Calculated properties

Compound & System & Theory & Remark & Final KE of the retained atoms (t = 343 fs) [eV] & Final ΔE$_{pot}$ (t = 343 fs) [eV] & Heat carried away to the surrounding material via damping during the entire 343 fs simulation [eV] \\
\hline
fluorinated ($\bar{1}$11) surface of monoclinic HfO$_2$, carrying 18.3 F per nm², after 4.6 exchanges per nm², each of an O for 2 F & one impact of a neutral 25 eV Ar atom, at normal incidence, lateral offsets 0.85 Å from F (2.1 Å down from the top) and 1.61 Å from Hf (2.9 Å down from the top), surface at 0 K & r2SCAN molecular dynamics & the total energy wasn't well conserved; one trajectory, not a mean & 7.08 & 9.34 & 7.16 \\